Simulation summary

| Crystal | System | Functional | Strain-induced change in total energy [meV/atom] | Shearing stress (τ) [GPa] |
|---|---|---|---|---|
| argutite (germanium oxide) | shear strain of +1.5% between the [001] and [110] directions | PBEsol | 0.939 | 2.127 |